First-principles data

Task: estimate the transition-state theory on r2SCAN-D4//PBE0-D3(BJ) result for the gas-phase reaction GeCl3(NiPr2) → GeHCl3 + iPrN=CMe2 (remark: not checked against measurements).
Answer: log10(k∞/s⁻¹) at 200 °C -13.6, log10(k∞/s⁻¹) at 300 °C -8.9 and log10(k∞/s⁻¹) at 400 °C -5.6

Q: What does r2SCAN+SOC + Boltzmann transport with a constant relaxation time give for LaPd₂In (P6₃/mmc) (r2SCAN-relaxed structure) (remark: the same calculation in r2SCAN missed its lab check on Hall coefficients for a constant mean free path)?
A: The ordinary low-field Hall coefficient R_H for B ∥ a at 295 K (negative for electrons) is -1.39 ×10⁻¹⁰ m³/C, the R_H (ordinary, B → 0, B ∥ c, T = 295 K, negative if electron-like) is -1.15 ×10⁻¹⁰ m³/C and the orientationally averaged weak-field ordinary Hall coefficient at 295 K is -1.31 ×10⁻¹⁰ m³/C.

Task: estimate the HSE06 + Boltzmann transport with a constant mean free path result for K3Au5Tl (Imma) (r2SCAN structure, axes a < c < b) (remark: the same calculation in r2SCAN missed its lab check).
Answer: effective carrier density derived from the magnitude of the averaged Hall coefficient at 295 K 0.421 ×10²² cm⁻³ and ratio of Hall mobility to mean free path (in nm) at 295 K 3.61 cm² V⁻¹ s⁻¹

Task: estimate the harmonic transition-state theory on RPBE//rev-vdW-DF2 result for the CH₃C(C)C(C)CHCHCC* + O* → CH₂C(C)C(C)CHCHCC* + OH* step on the (0001) surface of Ru.
Answer: log10 k_fwd (s⁻¹ per site, unit coverages) at 200 °C -1.6, log10 k_fwd (s⁻¹ per site, unit coverages) at 300 °C 0.9, log10 k_fwd (s⁻¹ per site, unit coverages) at 400 °C 2.6 and log10 of the backward rate constant in site⁻¹ s⁻¹ at 300 °C and unit coverages 8.0

Q: What does ωB97M-V/SMD//B3LYP-D4 with 12 explicit outer waters and a learned potential's vibrations give for the aqueous conversion of [Ga(CH3N5)(OH)2(H2O)3]⁺ (octahedral, singlet, ligand bound by 1 ring N, protonated at ring N) to [Ga(CH3N5)(OH)2(H2O)2]⁺ (trigonal bipyramidal, singlet, ligand bound by 1 ring N, protonated at ring N) (balanced by liquid water; ligand, in any protonation state: 5-aminotetrazolate) (remark: not checked against measurements; unsure by about 10 kJ/mol)?
A: The standard Gibbs energy change at 25 °C is 21.0 kJ/mol.

Q: What does r2SCAN ΔSCF on r2SCAN+rVV10 geometries give for a C atom (bonded to 3 H and C; one of 4 alike) of intact adsorbed SiH3(NiPr2) on bare Mo(110) (coverage 0.89 per nm²) (remark: its lab check passed, but had no case like this; at best metastable, as a reacted form is lower)?
A: The Fermi-referenced C 1s XPS binding energy calibrated to a single measured peak is 285.02 eV.

Q: What does r2SCAN give for O in an interstitial position in ruthenium monoaluminide (RuAl) (Pm3̄m) (CsCl-type structure, 108-site supercell) (remark: not checked against measurements)?
A: The site preference energy (by which it's more stable than O off-centre on a vacant Al site, in the Ru-rich limit) is 2.00 eV and the site preference energy (by which it's more stable than O off-centre on a vacant Ru site, in the Ru-rich limit) is 1.06 eV.

Task: estimate the DD-r2SCAN result for Si on Zr's site in monoclinic ZrO2 (P21/c) (net spin 0 μB at charge 0 and 1 μB at charge -1, in a metastable form at charge -1) (remark: the host also self-traps holes; such values missed their lab check).
Answer: vertical PL energy, valence band hole captured by the defect at q = -1 4.64 eV

Q: What does HSE06 on r2SCAN geometries give for a Zn atom (neighbours O at 1.95, 1.99, 2.03 and 2.06 Å; H at 1.72 Å; nearest metal Zn at 2.84 Å; 1.72 Å from the defect) at interstitial H (charge 0; as H on metal; nearest metals Zn at 1.7 Å, Zn at 1.9 Å, Zn at 2.7 Å, In at 3.0 Å and Zn at 3.1 Å) in a-In–Ga–Zn–O with cation ratio In:Ga:Zn = 3:1:2 (remark: a learned potential made the glass; the structure isn't a minimum in HSE06; the isotropic part lacks core polarization; this form is never the stable one in HSE06)?
A: The zinc-67 isotropic hyperfine constant is -2.0 MHz, the zinc-67 principal hyperfine parameter A of smallest magnitude is -7.3 MHz, the principal ⁶⁷Zn hyperfine coupling constant of intermediate magnitude is -15.6 MHz and the ⁶⁷Zn HFC tensor principal value of greatest magnitude is 17.0 MHz.

Task: estimate the r2SCAN-D4//ωB97X-D3(BJ) result for gaseous Hf(NMe2)3(NEtMe) (name: tris(dimethylamido)(ethylmethylamido)hafnium) (remark: not checked against measurements).
Answer: vertical ionization potential 6.77 eV and adiabatic IE 6.56 eV

Q: What does r2SCAN+rVV10 give for the reaction O-[C4H12NSi]* + Hf(NMe2)4 → O-Hf(NMe2)3* + [C4H12NSi]NMe2 (Hf(NMe2)4 = tetrakis(dimethylamido)hafnium) at a full inhibitor layer of bis(dimethylamino)dimethylsilane (bound by SiMe2(NMe2)2 + H* → SiC4H12N* + C2H7N; 1.7 per nm²) on amorphous HfO2 with 6.7 OH per nm² (1.19 nm² cell) (remark: not checked against measurements; one patch of a glass that a learned potential made; other bonds change too)?
A: The ΔE_rxn (separated reactants → adsorbed products) is 0.06 eV and the energy of the separated products relative to the separated reactants is -0.34 eV.

Task: estimate the PBE0-D3(BJ)//ωB97X-D3(BJ) result for gaseous FeCpH(CO)2⁺ (doublet, cation of: dicarbonyl(cyclopentadienyl)hydridoiron).
Answer: electronic energy of the S = 3/2 state relative to the S = 1/2 state 0.20 eV

Task: estimate the RPBE//r2SCAN+rVV10 result for the etch step *Ga + *OH + HBr(g) → *Ga-Br + H2O(g) (HBr turning OH into H2O, with its Br going to Ga) on amorphous InGaZnO₄ with an OH coverage of 6.9 nm⁻² (1.16 nm² slab cell) (remark: not checked against measurements; one patch of a glass that a learned potential made; the surface is metastable, as it has a lower form).
Answer: E_ads of the reactant prior to reaction (more negative = stronger binding) 0.03 eV, net reaction energy including product desorption, relative to the separated reactants -0.92 eV, energy of reaction from the isolated reactants to the adsorbed products, without desorption -1.25 eV and desorption energy (E_des) of the gas-phase product 0.33 eV

Task: estimate the ωB97M-V/SMD//B3LYP-D4 with 12 explicit outer waters and a learned potential's vibrations result for the aqueous conversion of [Mo(OH)3(H2O)3]⁺ (octahedral, triplet) to [MoO(OH)(H2O)4]⁺ (octahedral, singlet) (H₂O(l) used to balance the equation) (remark: not checked against measurements; unsure by about 10 kJ/mol).
Answer: standard Gibbs energy change at 25 °C 4.0 kJ/mol

Q: What does ωB97X-D3(BJ) give for the complex of AlHCl₂ with AlH₂Cl formed when AlCl₃ and AlH₃ exchange ligands in the gas phase (2S+1 = 1)?
A: The aluminum–chlorine distance for the bond that the reaction forms is 2.30 Å and the Al-Cl Mayer bond order (bond formed by the reaction) is 0.64.

Q: What does HISS + transition-state theory with a kT/h prefactor give for a Ge dangling bond with three Ge back-bonds in the near-interface region of Ge(001) covered by GeO₂ (1.5 Å into the Ge from interface 2, total charge 0, reaction: Ge• + HF → Ge-F + H) (remark: one path at one site in one model; the released atom ends up bonded, not free; more than one step, with one saddle converged; not checked against measurements)?
A: The log10(k_rev/s⁻¹) with zero-point energy correction at 125 °C is 3.5 and the log10(k_rev/s⁻¹) with zero-point energy correction at 400 °C is 7.6.

Q: What does PBE0-D3(BJ)//ωB97X-D3(BJ) give for the gas-phase dissociative ionization e⁻ + V(NMe2)3 → V(NMe2)2⁺ + NMe2 + 2 e⁻ (remark: not checked against measurements)?
A: The 0 K thermochemical limit for the reaction is 8.97 eV.

Q: What does scalar-relativistic LDA give for the Sr + Nb system (two neutral atoms in free space) (ΔE = E_pair − ΣE_atom, lowest electronic state identified) (remark: not checked against measurements)?
A: The V(r = 1.3 Å) is 54.27 eV, the V(r = 1.4 Å) is 35.19 eV, the V(r = 1.5 Å) is 22.42 eV, the V(r = 1.6 Å) is 13.97 eV, the V(r = 1.8 Å) is 4.807 eV and the V(r = 2 Å) is 1.120 eV.

Q: What does HSE06 on r2SCAN geometries give for an O atom (bonded to 2 In and 2 Zn; 2.57 Å from the defect) at an O vacancy (charge 0; the missing O was bonded to 1 In and 3 Zn; nearest metals In at 1.6 Å, Zn at 1.8 Å, Zn at 2.3 Å, Zn at 2.4 Å and Ga at 3.6 Å) in amorphous In-Ga-Zn oxide (In:Ga:Zn = 1:1:2) (remark: such values missed their lab check; a learned potential made the glass)?
A: The ¹⁷O NMR quadrupolar coupling parameter C_Q is 3.01 MHz.

Q: What does LDA give for a (111) superlattice of rock-salt SrO and BaO (2 and 1 cation planes in turn, stress-free, space group P-3m1, pseudocubic axes a ≤ b ≤ c) (remark: not checked against measurements)?
A: The lattice parameter a is 5.192 Å, the unit-cell edge length b is 5.192 Å, the unit cell parameter c is 5.192 Å, the volume per f.u. is 34.99 Å3 and the largest absolute difference between a cell angle and 90° is 0.3 degrees.

Task: estimate the LAK on r2SCAN geometries result for a Zn atom (neighbours O at 1.99, 2.01, 2.02 and 2.02 Å; H at 1.83 Å; nearest metal Ga at 2.94 Å; 1.83 Å from the defect) at interstitial H (charge 0; as H on metal; nearest metals Zn at 1.7 Å, Zn at 1.8 Å, Zn at 3.0 Å, Zn at 3.1 Å and Zn at 3.3 Å) in amorphous Ga-Zn-O with Ga:Zn = 1:5 (remark: a learned potential made the glass; this form is never the stable one in HSE06).
Answer: integrated s spin density within the atom's PAW sphere -0.009 electrons, p-electron spin moment of the atom within its PAW sphere -0.005 electrons and d-projected spin population within the atomic PAW sphere 0.064 electrons

Q: What does PBEsol give for wurtzite AlN co-doped with Sr (8.33% of cation sites) and Sn (8.33% of cation sites) (0 GPa, Al₄₀Sr₄Sn₄N₄₈ quasirandom supercell, single configuration, one polar domain) (remark: not checked against measurements)?
A: The stiffness matrix element C11 is 302 GPa, the stiffness matrix element C12 is 123 GPa, the stiffness matrix element C13 is 105 GPa, the stiffness matrix element C33 is 292 GPa and the stiffness matrix element C44 is 87 GPa.

Task: estimate the HSE06 on r2SCAN geometries result for an O atom (bonded to 2 Ga and 1 Zn; 2.91 Å from the defect) at an O vacancy holding one H (charge +1; as H on metal; the missing O was bonded to 2 Ga and 1 Zn; nearest metals Zn at 1.9 Å, Ga at 1.9 Å, Ga at 1.9 Å, Ga at 3.2 Å and Ga at 3.4 Å) in a-In–Ga–Zn–O with cation ratio In:Ga:Zn = 1:1:4 (remark: such values missed their lab check; a learned potential made the glass).
Answer: ¹⁷O NMR quadrupolar coupling parameter C_Q 4.89 MHz

Task: estimate the rev-vdW-DF2 result for C₂H₆ adsorbed on the Cu (111) facet.
Answer: change in zero-point energy upon adsorption 0 eV, adsorbate net charge from Bader charge analysis -0.03 e, ΔΦ_ads at an area of 0.9 nm² per adsorbate -0.20 eV and maximum harmonic vibrational wavenumber of the adsorbate 3009 cm-1

Q: What does rev-vdW-DF2 with HSE06 band edges give for In on Sc's site in ScAl7N8 (Cm) (an ordered alloy, with the pure elements as reservoirs) (remark: not checked against measurements)?
A: The formation energy for E_F in the middle of the band gap is 3.65 eV and the preferred defect charge q with the electron chemical potential at mid-gap is 0.00 e.

Task: estimate the HISS result for an O vacancy with added N near the interface of amorphous HfO2 on amorphous InGaZn4O7 (0.2 Å into the amorphous HfO2 from interface 1) (remark: one site in one model; the defect moves or rebonds away from this site; a lower structure may be missing; includes a wider rearrangement of the stack; not checked against measurements).
Answer: detachment energy of nitrogen as a free atom, with the charge state staying at +2 0.56 eV, N binding energy with E_F at the valence band edge of a-InGaZn₄O₇ (free-atom reference, positive = bound) 2.07 eV and energy required to remove the N atom to a free atom, with the Fermi level at midgap of amorphous InGaZn₄O₇ 0.56 eV

Q: What does B2GP-PLYP-D3(BJ)//ωB97X-D3(BJ) give for gaseous OsO3F⁻ (singlet, anion of: fluorotrioxoosmium)?
A: The singlet-to-triplet electronic energy change is 0.60 eV.

Q: What does r2SCAN-D4//ωB97X-D3(BJ) give for the gas-phase dissociative ionization e⁻ + HCOOMe → CH3OCO⁺ + H + 2 e⁻ (parent molecule: methyl formate)?
A: The 0 K thermochemical limit for the reaction is 11.52 eV.

Q: What does r2SCAN give for an O atom (bonded to 4 In; 3.29 Å from the defect) at interstitial H (charge -1; as a hydroxyl; nearest metals In at 2.6 Å, In at 2.6 Å, In at 3.2 Å, Ga at 3.3 Å and Zn at 3.7 Å) in a-In–Ga–Zn–O with cation ratio In:Ga:Zn = 3:1:1 (remark: such values missed their lab check; a learned potential made the glass; metals trap two of the electrons, and in HSE06 such forms are almost never as stable as charge +1)?
A: The ¹⁷O NMR quadrupolar coupling parameter C_Q is 1.85 MHz and the quadrupolar asymmetry parameter η_Q is 0.89.

Task: estimate the HSE06 result for wurtzite AlN with Zn on 25% of the cation sites and Si on 25% of the cation sites (stress-free, one quasi-random Al24Zn12Si12N48 cell) (remark: the same calculation in r2SCAN+rVV10 missed its lab check).
Answer: squared thickness-mode coupling factor k_t² 3.5 %

Task: estimate the transition-state theory on optB88-vdW//r2SCAN+rVV10 result for the reaction O-H* + MoCl5 → O-MoCl4* + HCl at a full inhibitor layer of benzotriazole (bound by benzotriazole + OH* → C6H4N3* + H2O; 2.1 per nm²) on amorphous SiO₂ with 4.1 OH/nm² (1.45 nm² slab cell, gas phase at 10 Pa) (remark: not checked against measurements; one patch of a glass that a learned potential made; the slab has a lower form; with estimated vibrations).
Answer: Arrhenius activation energy E_a with the adsorbed state as initial state, T = 400 °C 0.93 eV, base-10 logarithm of the unimolecular rate constant from the adsorbed state in s⁻¹ at 400 °C 6.2, log10 of the rate constant of the reverse reaction in s⁻¹ at 400 °C 9.8 and log10 of the reactive uptake coefficient at 400 °C -3.6

Q: What does PBEsol + dilute-defect thermodynamics with r2SCAN vibrations give for interstitial Pt in diplatinum silicide (Pt₂Si) (I4/mmm) (lowest-energy non-dumbbell interstitial found, in an open site) (remark: not checked against measurements)?
A: The log10 c_eq (per lattice site) at 400 °C, stoichiometric composition is -15.9, the lg c_d at thermal equilibrium, 400 °C, +0.2 at.% Pt off stoichiometry, c_d per lattice site is -12.0 and the lg c_d at thermal equilibrium, 400 °C, +0.2 at.% Si off stoichiometry, c_d per lattice site is -21.6.